Within r²SCAN, Si at the coincidence interface of Rh(111) with Si-terminated 3C-SiC(111) (1 solute per 0.75 nm², 4:3 surface unit cell match, twist angle 30°, SiC strain 0.7% and 0.7%) (remark: not checked against measurements; an idealized interface, with no sites tried inside the SiC; the conductor would break within itself first) is found to have a free-surface segregation energy from a substitutional site in bulk Rh (negative if bound) (solute on the Rh fracture surface) of -0.60 eV.
Ru segregated at the Σ5 (210)[001] symmetric tilt grain boundary in fcc Rh (solute coverage of one atom per 0.81 nm²) was studied in r²SCAN (remark: not checked against measurements; the host has moments that may be an artifact), where its free-surface segregation energy from a substitutional site in bulk Rh (negative if bound) (solute left where the cleavage finds it) equals 0.21 eV.